Computed values

Compound & System & Theory & Remark & Result \\
\hline
bare monoclinic HfO2(-111) & etch step CF4(g) → CF3 (on 1 O) + F (on 1 Hf) (CF4 breaking its C-F bond), 1.31 nm² cell & r2SCAN+rVV10 & - & Bader atomic charge of the reacting hafnium atom in the transition-state structure 2.76 e; Bader atomic charge of the reacting oxygen atom in the transition-state structure -1.16 e; Bader atomic charge of the reacting carbon atom in the transition-state structure 2.39 e; Bader atomic charge of the reacting fluorine atom in the transition-state structure -0.63 e \\
clean (110) surface of molybdenum & reaction Hf(MeCp)2Me(OMe) → Hf(MeCp)2Me* + OMe* (Hf(MeCp)2Me(OMe) = methoxo(methyl)bis(methylcyclopentadienyl)hafnium), surface cell area 1.12 nm² & r2SCAN+rVV10 & crowded by its periodic images & QTAIM charge of the reacting Hf atom at the transition state 1.73 e; QTAIM charge of the reacting O atom at the transition state -1.21 e \\
β-Si$_{3}$N$_{4}$(0001) surface with 6.0 NH$_{2}$/nm² and 6.0 NH/nm² & reaction N-Hf(C5H5)(NMe2)2* + NH3 + NH3 → N-Hf(C5H5)(NH2)(NMe2)* + HNMe2 + NH3 (co-reactant's ligand exchange; following N-H* + HfCp(NMe2)3 → N-Hf(C5H5)(NMe2)2* + HNMe2; the grafted Hf is bonded to one NH of the surface), 1.50 nm² supercell & r2SCAN+rVV10 & - & q$_{B}$(reacting Hf, TS) 2.42 e \\
bare Cu(111) & reaction HfCp(NMe2)3 → Hf(C5H5)(NMe2)2* + NMe2* (HfCp(NMe2)3 = (cyclopentadienyl)tris(dimethylamido)hafnium) at a full inhibitor layer of methanesulfonic acid (bound by MeSO3H → CH3SO3* + ½ H2; 5.4 per nm²), less one molecule per cell,, 1.48 nm² cell & r2SCAN+rVV10 & an unconfirmed saddle; the inhibitors move aside, over an unknown barrier; the reference layer relaxed to a lower form & QTAIM charge of the reacting Hf atom at the transition state 2.42 e; QTAIM charge of the reacting N atom at the transition state -1.16 e \\
bare Ru(0001) & reaction Hf(NMe2)4 → Hf(NMe2)3* + NMe2* (Hf(NMe2)4 = tetrakis(dimethylamido)hafnium) at a full inhibitor layer of benzotriazole (bound by benzotriazole → C6H5N3*; 1.9 per nm²), 1.57 nm² cell & r2SCAN+rVV10 & an unconfirmed saddle & QTAIM charge of the reacting Hf atom at the transition state 2.40 e; QTAIM charge of the reacting N atom at the transition state -1.10 e \\
clean (110) surface of tungsten & reaction Hf(OiPr)4 → Hf(OiPr)3* + OiPr* (Hf(OiPr)4 = tetraisopropoxohafnium) at a full inhibitor layer of aniline (bound by aniline → C6H6N* + ½ H2; 2.0 per nm²), less one molecule per cell,, surface cell area 1.48 nm² & r2SCAN+rVV10 & an unconfirmed saddle & QTAIM charge of the reacting Hf atom at the transition state 2.24 e; QTAIM charge of the reacting O atom at the transition state -1.16 e \\
hydroxylated h-La$_{2}$O$_{3}$(0001) with 10.0 OH/nm² & reaction O-Hf(NEtMe)3* + H2O → O-Hf(NEtMe)2(OH)* + HNEtMe (co-reactant's ligand exchange; following O-H* + Hf(NEtMe)4 → O-Hf(NEtMe)3* + HNEtMe; the grafted Hf is bonded to one O and one OH of the surface), 1.20 nm² supercell & r2SCAN+rVV10 & - & q$_{B}$(reacting Hf, TS) 2.56 e; q$_{B}$(reacting N, TS) -1.23 e; q$_{B}$(reacting O, TS) -1.25 e; q$_{B}$(reacting H, TS) 0.56 e \\
hydroxylated (101) face of α-cristobalite (SiO$_{2}$) bearing 4.9 Q³ silanols per nm² & etch step (*O)3Hf(OH) + HF(g) → (*O)3HfF + H2O(g) (HF replacing OH; Hf in place of the reacting Si atom), cell area 1.63 nm² & r2SCAN+rVV10 & the saddle covers only a later part of the step; charges from the smooth valence density & AIM atomic charge of the reacting Hf at the TS geometry 2.63 e; AIM atomic charge of the reacting O at the TS geometry -1.36 e; AIM atomic charge of the reacting F at the TS geometry -0.72 e; AIM atomic charge of the reacting H at the TS geometry 0.67 e \\